DFT results

Formula & Case & Functional & Interatomic distance d_Si–O from the defect Si, averaged over 6 adjacent O atoms [Å] \\
\hline
rutile tin dioxide & Si_Sn defect, defect charge 0, point group D2h & PBEsol at r2SCAN's lattice & 1.855 \\